## Rb4In2S5 (P-1)
the study of doping limits (r2SCAN, against HSE06's band edges) results
n-type doping limit below the conduction-band bottom: 0.45 eV
p-type doping limit above the valence-band top: 0.89 eV

## Al1 C1 N1 Si1 (P3m1)
the study of doping limits (r2SCAN, against HSE06's band edges) results
n-type doping limit below the conduction-band bottom: 0.734 eV
p-type doping limit above the valence-band top: 0.70 eV

## intermetallic ScNbNi2Sn2 (R3m)
the study of doping limits (r2SCAN+rVV10, against HSE06's band edges) results
n-type doping limit below the conduction-band bottom: -0.29 eV
p-type doping limit above the valence-band top: -0.05 eV

## MgHgZn2S4 (I-42m)
the study of doping limits (r2SCAN, against HSE06's band edges) results
n-type doping limit below the conduction-band bottom: 0.29 eV
p-type doping limit above the valence-band top: 0.14 eV

## lithium zinc tin telluride (Li2ZnSnTe4) (I-42m)
the study of doping limits (r2SCAN+rVV10, against HSE06's band edges) results
n-type doping limit below the conduction-band bottom: 0.24 eV
p-type doping limit above the valence-band top: 0.56 eV

## strontium magnesium nitride (SrMg2N2) (P-3m1)
the study of doping limits (r2SCAN, against HSE06's band edges) results
n-type doping limit below the conduction-band bottom: 0.21 eV
p-type doping limit above the valence-band top: 0.43 eV
lower doping limit: 0.21 eV

## barium tin oxide (BaSn3O4) (P-62c)
the study of doping limits (r2SCAN, against HSE06's band edges) results
n-type doping limit below the conduction-band bottom: 0.52 eV
p-type doping limit above the valence-band top: 0.22 eV
lower doping limit: 0.22 eV

## magnesium mercury selenide (Mg2Hg3Se5) (I-4m2)
the study of doping limits (r2SCAN+rVV10, against HSE06's band edges) results
n-type doping limit below the conduction-band bottom: -0.49 eV

## Ge8 S1 Se7 (P-1)
the study of doping limits (r2SCAN+rVV10, against HSE06's band edges) results
n-type doping limit below the conduction-band bottom: 0.54 eV
p-type doping limit above the valence-band top: -0.29 eV

## Cu2 S3 Si1 (Cmc2_1)
the study of doping limits (r2SCAN, against HSE06's band edges) results
n-type doping limit below the conduction-band bottom: 1.14 eV
p-type doping limit above the valence-band top: -0.44 eV

## strontium molybdenum oxide (Sr7Mo4O19) (C2/m)
the study of doping limits (r2SCAN, against HSE06's band edges) results
n-type doping limit below the conduction-band bottom: -0.60 eV

## zirconium tin telluride (ZrSnTe4) (Cmc2_1)
the study of doping limits (r2SCAN+rVV10, against HSE06's band edges) results
n-type doping limit below the conduction-band bottom: -0.07 eV
p-type doping limit above the valence-band top: -0.73 eV